[r2SCAN+rVV10] GaMo3Te3 (No. 176): net magnetic moment = 0.0 μB/atom